crystal  case  functional  remark  result
tungsten at the (10-13)[1-210] symmetric tilt grain boundary in hcp ruthenium  substitutional at a Ru site 3.6 Å from the GB plane, one solute per 0.67 nm²  r2SCAN  this method missed its lab check  segregation energy relative to a substitutional site in bulk Ru (negative = favorable segregation) -0.04 eV
Co at the coincidence interface of Ru(0001) with TiN(001)  one solute atom per 1.01 nm², matched at 16:11 surface cells, rotated by 4.3°, TiN strained by 3.1% and -0.2%  PBEsol  not checked against measurements; an idealized interface, with no sites tried inside the TiN  lowest segregation energy, referenced to a substitutional site in bulk Ru (negative values favour segregation) -1.01 eV
Mo at the coincidence interface of Ru(0001) with β-Si3N4(0001)  substituting for Ru 0.9 Å from the interface plane, one solute atom per 1.58 nm², matched at 25:3 surface cells, rotated by 30°, Si3N4 strained by 2.6% and 2.6%  r2SCAN  not checked against measurements; an idealized interface, with no sites tried inside the Si3N4  segregation energy relative to a substitutional site in bulk Ru (negative = favorable segregation) -0.46 eV
Mn-segregated Ru(0001)/α-quartz SiO2(0001) coincidence interface, O-terminated  substituting at the most open Ru lattice site, areal density one solute per 0.82 nm², 13:4 cell matching, rotation angle 13.9°, SiO2 in-plane strains of -0.9% and -0.9%  r2SCAN  not checked against measurements; an idealized interface, with no sites tried inside the SiO2; the solute relaxes over 1 Å off that site  segregation energy relative to a substitutional site in bulk Ru (negative = favorable segregation) -1.41 eV